{"formula": "ZrNi2Zn3", "sg": "P6/mmm, no. 191", "xc": "r²SCAN+rVV10", "density of electronic states g(E) within roughly 0.2 eV on either side of the Fermi level [states/eV per atom]": 0.648}
{"formula": "TiAs", "sg": "P-6m2", "xc": "DFT-PBEsol", "volume [Å³/atom]": 17.0}